DFT results

crystal	symmetry	system	experiment	theory	result
RbAuS2	P4/mbm	-	-	r2SCAN+rVV10	volume 25.9 Å³/atom
Mg4V3O10(AsO4)	Cm	-	-	r²SCAN	energy of formation -2.59 eV/atom
LuTe	P63/mmc	-	-	r²SCAN	energy of formation -1.29 eV/atom
Ba3TeO6 (barium orthotellurate)	R-3, No. 148	-	-	r²SCAN	volume 17.1 Å³/atom
Li3PS4 (lithium tetrathiophosphate)	I-43m, No. 217	-	-	r2SCAN+rVV10	hole mass in the heaviest direction 1.06 mₑ; holes' distance to the next band at their edge 0.00 eV; least vertical distance from the electrons' band to the next, near its edge 1.89 eV; holes' least distance to the next band, among the states near their edge 0.00 eV
CaZnGa4	P-6m2, No. 187	-	-	PBE	density 5.22 g/cm³; energy above competing phases 117 meV/atom; cohesive energy 2.44 eV/atom; states at Fermi level 0.40 per eV per atom
BaNdO(BO3)	R32, No. 155	-	-	r²SCAN	electronic permittivity 3.49; lowest optical vibration at Γ 22 cm⁻¹; highest vibration at Γ, with the longitudinal shift 1364 cm⁻¹; mean frequency of the polar vibrations 111 cm⁻¹
La2H5	R-3m, No. 166	-	-	r2SCAN+rVV10	highest plasma frequency of any direction 2.41 eV; difference between the highest and the lowest plasma frequency 1.15 eV
Ca2YbTl2H2	I4/mmm, No. 139	-	-	r²SCAN	volume 21.6 Å³/atom
Hf2Ge2Te5Se	Cm	gap: G0W0, wavelength: 1064, thickness: 500	-	an independent-particle absorption spectrum (r2SCAN+rVV10, shifted to G0W0's gap)	theoretical height of the onset of absorption above the band gap 0.32 eV; absorption coefficient at 1064 nm 3.97 per μm; refractive index at 1064 nm 4.01; birefringence at 1064 nm 1.040
MgBeC	P6_3/mmc, No. 194	-	-	r²SCAN	density 2.64 g/cm³; cohesive energy 4.34 eV/atom
LiBi	P4/mmm	-	superconducting temperature 2.47 K (α, L1_0)	anisotropic Eliashberg theory in PBEsol	superconducting temperature by anisotropic Eliashberg theory 1.2 K